At the LAK on r2SCAN geometries level, an O atom (neighbours Ga at 1.97 Å (which has 5 O), Ga at 2.01 Å (4 O), Zn at 2.03 Å (5 O), In at 2.14 Å (6 O); 2.66 Å from the defect) at an O vacancy (charge +1; the missing O was bonded to 1 In and 2 Ga; nearest metals Ga at 1.8 Å, Ga at 1.8 Å, In at 2.5 Å, Ga at 3.0 Å and Zn at 3.2 Å) in amorphous InGaZnO_x (In/Ga/Zn molar ratio 1/3/2) (remark: not checked against measurements; a learned potential made the glass; this form is never the stable one in HSE06) shows a ¹⁷O Fermi contact term of -36.4 MHz, a ¹⁷O hyperfine tensor eigenvalue closest to zero of -26.9 MHz, an intermediate-magnitude ¹⁷O A-tensor principal component of -27.0 MHz and a largest-magnitude principal component of the oxygen-17 hyperfine interaction of -55.1 MHz.